| formula | space group | system | theory | remark | result |
|---|---|---|---|---|---|
| Ti4W4C5 | R3m | substitutional vanadium impurity at the Ti site (3-fold site), 1/8 substitution | r2SCAN+SOC | - | substitution energy E_sub 0.82 eV |
| ordered Li2MgSnSe0.5S3.5 | P1 | - | DFT-r2SCAN | - | m_h* (harmonic average over directions) 0.914 m_0; E_mix (ref. Li2MgSnS4 and Li2MgSnSe4, both Pc) 0.643 meV/atom |
| 1T-TiSe2 | P-3m1 | substitutional Mg impurity at the Ti site, 1/9 substitution | rVV10 | - | substitution energy E_sub 1.68 eV |
| Fe3Co2Ni7 | Amm2 | neutral Co vacancy, 24 atoms per supercell, pure elements as reference | DFT-PBEsol | - | ΔE_f 1.88 eV |
| MnNiSe2 | P-3m1 | neutral Se-on-Ni antisite, 36-atom cell, from the pure elements | r2SCAN+rVV10 | doubtful: it includes the strain energy of another functional's geometry | ΔE_f 2.29 eV |
| chi-WCo3 | - | - | DFT-r2SCAN | - | density of electronic states g(E) within roughly 0.4 eV on either side of the Fermi level 0.615 states/eV per atom; spin polarisation near the Fermi level -0.85 %; maximum site-projected spin moment 0.588 μB |
| BaSrCaRuO6 | F-43m | - | HSEsol | not the ground state | calculated band gap 0.00 eV |
| HfPd3Al2 | P-3m1 | (10-10) surface, 7.7 Å film | DFT-r2SCAN | - | avg. NN distance r_NN 2.560 Å; slab thickness d between the centres of the outermost atoms 6.565 Å; min. internuclear distance 2.498 Å |
| (100)-oriented CdSn4Se5 surface | I4/m | 9.3 Å thick | DFT-r2SCAN | - | IP 4.58 eV |
| BaCdSeSO8 | P1 | - | DFT-r2SCAN | - | E_mix (ref. BaCdS2O8 and BaCdSe2O8, both R-3) 3.056 meV/atom |
| Ni2B | Pnma | (001) surface, 9.3 Å film | DFT-HSE06 | - | density of electronic states g(E) within roughly 0.2 eV on either side of the Fermi level 0.362 states/eV per atom |
| La2Pd4As3Te | P-4m2 | - | DFT-PBEsol | - | density of electronic states g(E) within roughly 0.4 eV on either side of the Fermi level 0.465 states/eV per atom |
| SrCrNiP2 | I-4m2 | substitutional Co impurity at the Cr site, 1/5 substitution | DFT-HSE06 | - | substitution energy E_sub -0.95 eV |
| Sc2NO | R-3m | neutral O vacancy, 28 atoms per supercell, pure elements as reference | AM05 | doubtful: it includes the strain energy of another functional's geometry | ΔE_f 6.33 eV |
| MoTe2 | - | 2D slab | optB86b-vdW | - | electron affinity χ 3.91 eV |
| BaCuO6I | P312 | neutral Li interstitial, 54-atom cell | DFT-PBEsol | - | total spin moment per cell 11 μB; maximum site-projected spin moment 0.888 μB |
| FeAg3F7 | Cmmm | neutral Ag vacancy (8-fold site), 33 atoms per supercell, pure elements as reference | rMS-RPBEl | not the ground state; doubtful: it includes the strain energy of another functional's geometry | ΔE_f 0.20 eV |
| Mg2C3 | C2/m | B substituting for C (5-fold site), 1 in 36 | DFT-HSE06 | - | calculated largest gap near E_F 1.613 eV; calculated E_LUMO − E_HOMO 0.000 eV |
| (100)-oriented MnFeAl2 surface | I-4m2 | 7.2 Å thick | DFT-HSE06 | doubtful: it includes the strain energy of another functional's geometry | surface formation energy 1.61 J m⁻² |
| ordered W0.5Mo0.5S1.5Se0.5 | - | 2D slab | DFT (LDA) | doubtful | electron affinity χ 4.16 eV |
| CrB2 | P63/mmc | neutral Cr vacancy, 48-atom cell | DFT-HSE06 | - | density of electronic states g(E) within roughly 0.4 eV on either side of the Fermi level 0.205 states/eV per atom |
| BaIr2In9 | P6/mmm | substitutional Co impurity at the Ir site, 1/4 substitution | DFT-HSE06 | doubtful: it includes the strain energy of another functional's geometry | substitution energy E_sub 1.63 eV |
| LiSr3Ru2O9 | P-3 | neutral H in an interstitial position, 45 atoms per supercell, pure elements as reference | DFT-r2SCAN | - | ΔE_f -0.76 eV |
| ordered KIn0.5Ga0.5S2 | Pc | - | HSEsol | doubtful: it includes the strain energy of another functional's geometry | E_mix (ref. KInS2 and KGaS2, both Pna21) 0.645 meV/atom |
| ScNi2Al2 | P4/nmm | (100) surface, 3.8 Å film | r2SCAN-L | - | density of electronic states g(E) within roughly 0.2 eV on either side of the Fermi level 0.705 states/eV per atom |
| Ti3S5Te | P3m1 | neutral O in an interstitial position, 36 atoms per supercell, pure elements as reference | rVV10 | - | ΔE_f -0.92 eV |
| Mg2GeO4 | R-3 | neutral Mg vacancy (site 2 of 2), 42 atoms per supercell, pure elements as reference | BEEF-vdW | doubtful: it includes the strain energy of another functional's geometry | ΔE_f 8.47 eV |
| (100)-oriented Zr2Ni2In surface | Cmmm | 7.8 Å thick | DFT-r2SCAN | - | work function Φ 3.93 eV |
| Ga4B2P4SbAs | C222 | - | MACE-MPA-0 (machine-learned potential) | - | polycrystalline P-wave velocity 4.930 km/s; transverse acoustic velocity v_T in polycrystalline form 2.573 km/s; Θ_D (elastic) 322.4 K |
| (110)-oriented BaSr2In3 surface | P4/mmm | 8.6 Å thick | r2SCAN+SOC | - | density of electronic states g(E) within roughly 0.2 eV on either side of the Fermi level 0.841 states/eV per atom |
| TiNb2Ga2 | - | film, in (100) orientation,, ca. 14 Å thick, in the ordered crystal's own setting | DFT-r2SCAN | doubtful: the cells may be in different spin or electronic states, so their differences needn't come from the stated change | density of electronic states g(E) within roughly 0.2 eV on either side of the Fermi level 0.885 states/eV per atom |
| Ba2AuCu | R3m | - | DFT (LDA) | doubtful: it includes the strain energy of another functional's geometry | enthalpy of formation -0.31 eV/atom |